Calculated properties

Crystal & Space group & System & Theory & Remark & Result \\
\hline
Ir2O2F3 & C2/c, no. 15 & (110)-oriented surface, 8.7 Å slab & DFT-LDA & - & electronic DOS in a window of about ±0.2 eV centered on the Fermi energy 0.685 states/eV per atom \\
Nb4AlSiC2 & P-6m2, no. 187 & - & MS1 & - & electronic DOS in a window of about ±0.2 eV centered on the Fermi energy 0.315 states/eV per atom \\
MgScZr & - & (100) film, ~8 Å thick & DFT (PBEsol) & - & electronic DOS in a window of about ±0.2 eV centered on the Fermi energy 1.105 states/eV per atom \\
BaPt4B4 & I4/m, no. 87 & (001)-oriented surface, 7.0 Å slab & r2SCAN+SOC & doubtful: the cells may differ in a second way, such as a distortion that only some of them made, so their differences needn't come from the stated change & electronic DOS in a window of about ±0.2 eV centered on the Fermi energy 0.188 states/eV per atom \\
Sc4ZrNi5 & P4/mmm, no. 123 & (101)-oriented surface, 9.2 Å slab & r2SCAN meta-GGA & - & electronic DOS in a window of about ±0.2 eV centered on the Fermi energy 0.765 states/eV per atom \\
MgIr8 & I4/mmm, no. 139 & - & DFT (PBEsol) & - & electronic DOS in a window of about ±0.2 eV centered on the Fermi energy 0.968 states/eV per atom; Voigt–Reuss–Hill shear modulus 185.4 GPa; aggregate Young's modulus Y (VRH) 464.9 GPa; elastic stiffness constant C11 567.1 GPa; elastic stiffness constant C12 161.1 GPa; elastic stiffness constant C13 208.1 GPa \\
V3Ru4Zn & R-3m, no. 166 & - & WC & - & electronic DOS in a window of about ±0.2 eV centered on the Fermi energy 0.622 states/eV per atom \\
HfTaVC2 & R3m, no. 160 & (11-20)-oriented surface, 6.2 Å slab & r2SCAN+D3(BJ)-ATM & - & electronic DOS in a window of about ±0.2 eV centered on the Fermi energy 0.537 states/eV per atom \\
HfZr4Zn & P4/mmm & (110) surface, 8.9 Å film & DFT (PBEsol) & - & electronic DOS in a window of about ±0.2 eV centered on the Fermi energy 1.464 states/eV per atom \\
Cs2HgF6 & Fm-3m, no. 225 & (110)-oriented surface, 12.8 Å slab & mBEEF & doubtful: the cells may be in different spin or electronic states, so their differences needn't come from the stated change & electronic DOS in a window of about ±0.2 eV centered on the Fermi energy 1.017 states/eV per atom \\
SrMgLaIn & P4mm, no. 99 & - & rVV10 & - & electronic DOS in a window of about ±0.2 eV centered on the Fermi energy 0.830 states/eV per atom; mean Fermi speed 2.949 10⁵ m/s \\
DyCd2 & P6/mmm, no. 191 & (11-20)-oriented surface, 4.9 Å slab & r2SCAN meta-GGA & doubtful & electronic DOS in a window of about ±0.2 eV centered on the Fermi energy 1.477 states/eV per atom \\